r²SCAN run on Li2Ti5Mo3O20 (Pnc2), (015) surface finished: surface energy = 0.97 J/m²
r²SCAN run on cubic Li-Au-Sn compound LiAu2Sn (Fm-3m), (210) surface plane finished: surface energy = 0.63 J/m²
r²SCAN run on orthorhombic rubidium iridium tantalum oxide RbIrTaO6 (Imm2), (001) surface plane (remark: may be polar) finished: surface energy = 0.80 J/m²
r²SCAN run on monoclinic barium iridium silicide BaIr2Si2 (P21/c), (011) surface plane finished: surface energy = 1.17 J/m²
r²SCAN run on BaCa2SbN (P63/mmc), (10-11) surface (remark: may be polar) finished: surface energy = 0.82 J/m²
r²SCAN run on cubic rubidium calcium fluoride Rb6CaF8 (Fm-3m), (210) surface plane finished: surface energy = 0.36 J/m²
r²SCAN run on monoclinic Tl2AgAuGe2Te6 (C2/c), (111) surface plane finished: surface energy = 0.22 J/m²
r²SCAN run on triclinic silver magnesium fluoride AgMgF5 (P-1), (1-10) surface plane finished: surface energy = 0.33 J/m²
r²SCAN run on ErZrRuIr (F-43m), (111) surface finished: surface energy = 2.09 J/m²
r²SCAN run on tetragonal aluminum silicide AlSi2 (I41/amd), (103) surface plane finished: surface energy = 0.73 J/m²
r²SCAN run on monoclinic Ca-Ru-Bi compound Ca6RuBi2 (P21/c), (101) surface plane finished: surface energy = 0.47 J/m²
r2SCAN+rVV10 run on cubic Cu3Ge5P6 (I-43m), (100) surface plane (remark: may be polar) finished: surface energy = 1.00 J/m²